Simulation summary

Q: What does r²SCAN give for Mn2Si [P63/mmc]?
A: The formation energy is -0.26 eV atom⁻¹.

Task: estimate the r2SCAN+rVV10 result for Ba1 In2 P2 [#194].
Answer: formation energy -0.76 eV atom⁻¹

Q: What does r²SCAN give for Bi6 Mo1 O12 [#148]?
A: The formation energy is -1.48 eV atom⁻¹.

Q: What does r²SCAN give for N3 P1 Si1 [#31]?
A: The formation energy is -0.76 eV atom⁻¹.

Task: estimate the r²SCAN result for Ni5Al6 [Immm].
Answer: formation energy -0.64 eV atom⁻¹

Task: estimate the r2SCAN+U+rVV10 result for Mn3 O12 Se4 [#2].
Answer: formation energy -1.29 eV atom⁻¹

Q: What does r2SCAN+rVV10 give for Ba1 Mg2 Sb2 [#164]?
A: The formation energy is -0.96 eV atom⁻¹.

Task: estimate the r2SCAN+rVV10 result for C1 N4 Si2 [#41].
Answer: formation energy -0.80 eV atom⁻¹